Calculated properties

Nb3V3O8 (P2_1/m) was studied in r2SCANh, where its formation energy equals -2.6 eV per atom.